At the DFT-LDA level, CoNi2Si6 (Immm) (biaxial ε∥ = -1.6%, (001) plane) shows a longest distance from Ni to its first shell of neighbours of 2.313 Å and a strain normal to the (001) plane of 1.264 %.

At the GGA-PBE level, Zr2TiNiSi4 (Pm) (biaxial ε∥ = -1.5%, (100) plane) shows a longest distance from Ni to its first shell of neighbours of 2.473 Å and a strain normal to the (100) plane of 1.585 %.